Calculated properties

Formula, Space group, System, Functional, Remark, Result
hydrolytic Si–Cl bond cleavage by aqueous acid (H3O⁺) in the Si(SiH3)3–Cl cluster model of halogen-etched Si, -, "reactants plus 6 explicit H2O, etchant conc. 1 M, direct non-adduct route", ωB97M-V/SMD//B3LYP-D4, "this method missed its lab check; probably too high, as the hydronium must stay beside the bond", "gas-phase electronic contribution to the activation free energy at 25 °C 151.8 kJ/mol; solvation contribution to the Gibbs free energy of activation (implicit solvent, 25 °C) -160.8 kJ/mol; zero-point correction to the Gibbs free energy barrier at 25 °C 1.5 kJ/mol; thermal correction to ΔH‡ at 25 °C (ZPE not included) -1.1 kJ/mol; −TΔS contribution to ΔG‡ at 25 °C 56.0 kJ/mol"
amorphous In-Ga-Zn oxide (In:Ga:Zn = 3:1:1), -, metal atom (of those within 4 Å) whose 1s level changes most at interstitial H (charge +1), LAK ΔSCF on r²SCAN geometries, "not checked against measurements; a learned potential made the glass; without the cell's charged background, about 0.2 eV higher per unit of positive charge", "Ga 2p core-level shift (CLS) averaged over 4 Ga sites and referenced to the mean Ga binding energy in the defect-free film 0.16 eV; minimum Ga 2p core-level binding-energy shift over 4 Ga sites (relative to the Ga mean in the defect-free film) 0.02 eV; Ga 2p core-level shift (CLS) from the mean Ga 2p BE of the defect-free film, maximum across the 4 sites that are Ga 0.28 eV"
hexagonal osmium, "P6_3/mmc, no. 194", substitutional Li dopant, RPBE on r²SCAN geometries, not checked against measurements, E_sol(Li) vs. bulk Li 1.22 eV
nitrogen on the oxygen site near the interface of a-Al2O3 on a-InGaZn4O7, -, "z = 6.4 Å into a-InGaZn4O7 (z = 0 at interface 1), bonding neighbors: 1 Ga, 1 In, 2 Zn", HSE, one site in one model; a metastable level; the glass itself may hold the carrier; this method missed its lab check, "Franck–Condon (vertical) transition level from charge 0 to -1, above E_v of a-InGaZn4O7 2.31 eV; energy gained by relaxing the defect in charge state -1 from the geometry of charge state 0 1.39 eV; Franck–Condon (vertical) transition level from charge -1 to 0, above E_v of a-InGaZn4O7 -0.05 eV; energy gained by relaxing the defect in charge state 0 from the geometry of charge state -1 0.97 eV; total mass-weighted displacement, 0/-1 5.4 amu^½ Å"
bixbyite indium sesquioxide, "Ia-3, no. 206", "Si incorporated on the O sublattice, charge state +4, Si relaxed off-center, resembling an interstitial–vacancy pair", HSE, -, Si–In distance (4th nearest In among the neighbors of Si and of its original site) 4.78 Å; Si–In stretching force constant for the 4th nearest In among the neighbors of Si and of its initial site 0.3 eV/Å²
monoclinic zirconium oxide, "P2_1/c, no. 14", "Ge incorporated on the Zr sublattice neighboring Sr incorporated on the Zr sublattice, charge -1, spin 1/2, about C1 symmetry, nucleus: O with 1 Ge at 1.85 Å, 1 O at 2.12 Å, 1 Zr at 2.17 Å and 1 Sr at 2.54 Å, 2.12 Å from the atom with the most spin", PBEsol on HSE06 geometries, this charge is never the stable one, ¹⁷O A_iso -44.9 MHz; A_dip(¹⁷O) (A∥ = A_iso + 2A_dip) -68.8 MHz; oxygen-17 quadrupole coupling constant (QCC) 7.18 MHz; spin-up minus spin-down electron count in the atom's Voronoi cell 0.441 electrons
amorphous Ga-Zn oxide (Ga:Zn = 1:5), -, "O atom (neighbours Ga at 1.88 Å (which has 4 O), Zn at 1.97 Å (4 O), Zn at 2.01 Å (3 O), Zn at 2.03 Å (4 O); 3.19 Å from the defect) at an O vacancy (charge +2; the missing O was bonded to 2 Ga and 1 Zn; nearest metals Zn at 2.3 Å, Ga at 2.9 Å, Ga at 2.9 Å, Zn at 3.0 Å and Zn at 3.2 Å)", r²SCAN with half a core hole, such values missed their lab check; a learned potential made the glass; includes a lasting rearrangement of the glass, "O K-edge onset energy relative to that of the same atom in the defect-free cell 0.36 eV; ΔE_centroid (O K-edge XAS, relative to the same atom without the defect) 0.32 eV"
CH3CHNCH3 on Co/Si-terminated CoSi2(110), -, -, detailed balance with unit sticking on RPBE//rev-vdW-DF2, the same calculation in rev-vdW-DF2 missed its lab check on binding energies, base-10 logarithm of the desorption rate constant in s⁻¹ at 200 °C 12.3; base-10 logarithm of the desorption rate constant in s⁻¹ at 300 °C 13.2; base-10 logarithm of the desorption rate constant in s⁻¹ at 400 °C 13.9
cubic magnesium cadmium telluride (Mg3CdTe4), "P-43m, no. 215", "Cr incorporated on the Cd sublattice, atomically ordered alloy", r²SCAN+rVV10, -, no. of unpaired electrons for defect charge +1 3; no. of unpaired electrons for defect charge 0 4; no. of unpaired electrons for defect charge -1 5; μ_Cr in the PAW sphere at defect charge state q = +1 3.07 μB; μ_Cr in the PAW sphere at defect charge state q = 0 3.42 μB; μ_Cr in the PAW sphere at defect charge state q = -1 3.78 μB
SiI4 on Si/Ti-terminated Ti5Si3(0001), -, -, rev-vdW-DF2, "the program warned about an electronic state; some starts fell apart, so it may be short-lived", vibrational zero-point energy change accompanying adsorption 0 eV; adsorbate net charge from Bader charge analysis -0.62 e; Δφ on adsorption at 1.44 nm² per adsorbate 0.14 eV; highest harmonic vibrational frequency of the adsorbate 336 cm^-1
amorphous InGaZnO4, -, "In atom (bonded to 5 O; to 6 O without the defect; 3.79 Å from the defect) at an O vacancy with one H 2.3 Å away (charge -1; as H on metal; the missing O was bonded to 3 In and 1 Ga; the metals nearest to the vacant site are In at 1.9 Å, In at 1.9 Å, Ga at 2.1 Å, In at 2.6 Å and Ga at 3.6 Å)", HSE06 on r²SCAN geometries, "such values missed their lab check, which had only other elements; a learned potential made the glass; it may ionize in a larger cell; metals trap two of the electrons, and in HSE06 such forms are almost never as stable as charge +1", ¹¹⁵In quadrupole coupling C_Q (eQV_zz/h) 143 MHz
outward migration of boron at Cu(100), -, "1.7 B atoms/nm², from the most stable subsurface site within 2.15 Å of the surface to the most stable surface site", rev-vdW-DF2 + harmonic transition-state theory, "not checked against measurements; a host atom moved far off its site; metastable, as a structure with a displaced host atom lies lower", decimal logarithm of the rate constant k in reciprocal seconds at 200 °C 11.2; decimal logarithm of the rate constant k in reciprocal seconds at 300 °C 11.5; decimal logarithm of the rate constant k in reciprocal seconds at 400 °C 11.7
CO* on Si-terminated ZrSi2(021) (c < a < b), -, -, RPBE//rev-vdW-DF2, the same calculation in rev-vdW-DF2 missed its lab check on binding energies, harmonic free energy of adsorption at 10 Pa and 200 °C 0.44 eV; harmonic free energy of adsorption at 10 Pa and 300 °C 0.67 eV; harmonic free energy of adsorption at 10 Pa and 400 °C 0.89 eV
low-cristobalite SiO2(101) carrying 4.9 single (Q³) SiOH groups per 100 Å², -, "reaction Ge-O-H* + SiCl4 → Ge-O-SiCl3* + HCl (next cycle's ligand exchange; following O-H* + GeCl4 → O-GeCl3* + HCl and then O-GeCl3* + H2O → O-GeCl2(OH)* + HCl and then O-GeCl2(OH)* + H2O → O-GeCl(OH)2* + HCl and then O-GeCl(OH)2* + H2O → O-Ge(OH)3* + HCl; the grafted Ge is bonded to one O of the surface), calculated in a cell of 1.63 square nanometers", transition-state theory on r²SCAN+rVV10, this method missed its lab check on barriers; a lower path may exist, log10 of the number of barrier crossings per second per free site from the gas at 1 Torr and 100 °C -3.8; log10 of the number of barrier crossings per second per free site from the gas at 1 Torr and 200 °C -2.8; log10 of the number of barrier crossings per second per free site from the gas at 1 Torr and 300 °C -2.1; log10 of the number of barrier crossings per second per free site from the gas at 1 Torr and 400 °C -1.5; lg(k/s⁻¹) for passage over the barrier from the adsorbed state at 100 °C 1.5; lg(k/s⁻¹) for passage over the barrier from the adsorbed state at 200 °C 3.7
wurtzite GaN, P63mc, "Fe on Ga's site next to interstitial N, charge +1, spin 5/2, about C1 symmetry, nucleus: N with 1 N at 1.25 Å, 2 Ga at 2.01 to 2.09 Å and 1 Fe at 2.03 Å, part of the defect, 2.03 Å from the atom with the most spin", DD-PBE0 on HSE06 geometries, a state with opposed spins is lower; not HSE06's ground state, ¹⁴N isotropic hyperfine coupling constant 2.45 MHz; ¹⁴N anisotropic hyperfine constant b (A∥ = a + 2b) 3.58 MHz; quadrupolar coupling constant C_Q for nitrogen-14 -1.02 MHz; spin-up minus spin-down electron count in the atom's Voronoi cell 0.154 electrons
reaction Rh(acac)(cod)* → Rh(CH3C(O)CHC(CH2)O)(cod)* + H* on Rh(211) precovered with 5.6 Al per nm², -, "1.78 nm² cell, acac: acetylacetonate, cod: 1,5-cyclooctadiene", RPBE//rev-vdW-DF2, it may split as it lands, barrier height from the adsorbed reactant to the transition state 0.56 eV